Calculations on Al on C's site in 4H-SiC [P63mc] (4H polytype, hexagonal (h) C site, charge +4, 1 unpaired electron, Al relaxed off the site, like an interstitial beside a vacancy) with DFT-PBEsol (remark: rough, as its electronic state depends on the k-points) yield a distance from Al to C (the 3 nearest C among the neighbors of Al and of its starting site) of 2.01 Å, a distance from Al to Si (the nearest Si among the neighbors of Al and of its starting site) of 2.31 Å, a distance from Al to Si (the 2nd to 3rd nearest Si among the neighbors of Al and of its starting site) of 2.32 Å and a distance from Al to Si (the 4th nearest Si among the neighbors of Al and of its starting site) of 3.66 Å.